formula; case; method; remark; result
reaction Ru(EtCp)2* + O* → Ru(EtCp)* + cyclo[C(CH2CH3)CHCH(O)CHCH]* on Ru(10-11); -; harmonic transition-state theory on r2SCAN+rVV10//rev-vdW-DF2; "the same calculation in rev-vdW-DF2 missed its lab check on barriers; only an estimate, as no saddle converged"; "log10 of the forward rate constant in site⁻¹ s⁻¹ at 200 °C and unit coverages -5.7; log10 of the forward rate constant in site⁻¹ s⁻¹ at 300 °C and unit coverages -2.3; log10 of the forward rate constant in site⁻¹ s⁻¹ at 400 °C and unit coverages 0.1; 300 °C reverse rate constant per site at unit coverages, log10(k/s⁻¹) -18.0"
cubic diamond (C); substitutional Mg adjacent to a vacancy, charge -3, spin 1/2, about Ci symmetry, nucleus: C with 4 C at 1.53 to 1.55 Å, 2.42 Å from the atom with the most spin, mean of 4 alike; HSE06; -; "carbon-13 contact hyperfine coupling 8.83 MHz; axial component b of the carbon-13 hyperfine tensor (A∥ = a + 2b) 1.69 MHz; site spin magnetisation (Voronoi-cell integration) 0.012 electrons; integrated s spin density inside the atomic PAW sphere 0.001 electrons; spin-up minus spin-down p occupation in the atom's PAW sphere 0.008 electrons"
Mo diffusion along the Σ3 (111)[1-10] symmetric tilt grain boundary in bcc W; -; PBEsol; the same calculation in r2SCAN missed its lab check; segregation energy from the energetically most favorable site in bulk tungsten (negative if exothermic) -0.11 eV
non-crystalline In–Ga–Zn oxide with [In]:[Ga]:[Zn] = 1:1:2; "In atom (bonded to 5 O and 1 H; to 6 O without the defect; 1.91 Å from the defect) at an O vacancy holding two H (charge 0; as two H on metals; the missing O was bonded to 2 In and 2 Zn; nearest metals Zn at 1.8 Å, In at 2.2 Å, In at 2.4 Å, Zn at 2.6 Å and Ga at 3.3 Å)"; r2SCAN; "such values missed their lab check, which had only other elements; a learned potential made the glass"; "¹¹⁵In quadrupolar coupling constant C_Q -188 MHz; electric-field-gradient (EFG) asymmetry η 0.28"